Simulation summary

Formula, Case, Functional, Remark, "q(EF = E_VBM), a-InGaZnO4 [e]", Charge state of lowest formation energy at the conduction band minimum of amorphous InGaZnO4 [e]
C_O point defect close to the interface of amorphous Al2O3 on amorphous InGaZnO4, distance from interface 1 into the amorphous InGaZnO4: 6.9 Å, TASK, one site in one model; shallow levels aren't counted; includes a wider rearrangement of the stack, 6, 4